Simulation summary

ScAl5N6 [R3] / HSE03 / calculated widest band gap in the vicinity of the Fermi level 4.851 eV / calculated gap between the highest occupied and lowest unoccupied levels 4.851 eV
Mg3Zn5O8 [Cm] / HSE / calculated widest band gap in the vicinity of the Fermi level 3.313 eV / calculated gap between the highest occupied and lowest unoccupied levels 3.313 eV